Calculated properties

Q: What does SCAN+rVV10 give for HfNi6Sn in P-6m2?
A: The mean atomic volume is 12.3 Å^3/atom.

Q: What does B3PW91 give for Au2ZnGeTe4 in I-4?
A: The mean atomic volume is 30.2 Å^3/atom.

Task: estimate the r²SCAN+SOC result for Bi4S5Te in C2/m.
Answer: mean atomic volume 32.1 Å^3/atom

Task: estimate the BEEF-vdW result for BaCuSn3 in I4mm (ε_biax = -0.5% in the (100) plane).
Answer: mean atomic volume 28.2 Å^3/atom

Q: What does PBE0 give for NaCuHgSnS4 in I-4?
A: The mean atomic volume is 24.0 Å^3/atom.

Task: estimate the HSE06 hybrid DFT result for In2PSb in R3m.
Answer: mean atomic volume 30.2 Å^3/atom

Task: estimate the r²SCAN+D3(BJ) result for InGa5P3Sb3 in P3m1 (at 3 GPa).
Answer: mean atomic volume 23.9 Å^3/atom

Task: estimate the BEEF-vdW result for KMgRhCl6 in P312.
Answer: mean atomic volume 27.4 Å^3/atom

Task: estimate the rVV10 result for cadmium metastannate (CdSnO3) in C2/m.
Answer: mean atomic volume 14.2 Å^3/atom

Q: What does MACE-MPA-0 (machine-learned potential) give for CsMg4PAs2 in P4/mmm?
A: The mean atomic volume is 26.9 Å^3/atom.

Task: estimate the AM05 result for Sn2Ge3Si3 in Pm.
Answer: mean atomic volume 24.5 Å^3/atom

Q: What does DFT-LDA give for Ca6HfS8 in Fm-3m?
A: The mean atomic volume is 22.5 Å^3/atom.